formula; space group; case; functional; calculated width of the largest electronic gap close to EF [eV]; calculated E_gap (HOMO-LUMO) [eV]; experiment
Mg2SiO4; P-3m1; Sn substituting for Si, 1 in 6; HSE; 5.565; 5.565; undoped Mg2SiO4 (forsterite, Pnma): band gap = 8.7 eV (300 K, normal-incidence specular reflectance)